When NiMo (P4/mmm) is calculated with LDA (VWN), the calculated band gap is 0.00 eV.